Simulation summary

Compound & System & Theory & Remark & Threshold recoil energy [eV] & Ratio of the threshold recoil energy to the frozen-atom removal energy \\
\hline
Ge(100)-(2×1), with one SH and one H on each dimer, and every SH on the same side of the row & recoil ejection of H from the surface, kick along the outward normal to the H atom, which has 1 H-Ge bond to the surface and lies 0.89 Å below the highest atom, 1.28 nm² cell at 0 K & r2SCAN molecular dynamics & this method missed its lab check on differences between elements' cohesive energies & 3.23 & 1.02 \\